First-principles data

Crystal  Space group  Case  Functional  Remark  Net spin moment of the cell [μB]  Largest spin moment on one atom [μB]
Ca3MnNiO6  R-3c, no. 167  Ni_Mn^0, cell size N_atoms = 44  GGA-PBEsol  not the ground state  17  2.414
Mg3Cd2ZnSe6  P3m1, no. 156  Va_Mg^0 (site 1 of 3), cell size N_atoms = 48  r²SCAN  doubtful: the moment doesn't fit the electron count, so bands are partly filled on this k-mesh  1.777  0.322